DFT results

compound, symmetry, theory, average DOS within approximately ±0.2 eV of the Fermi level [states/eV per atom]
Y3Mg2In, P4/mmm, r2SCAN+SOC, 0.908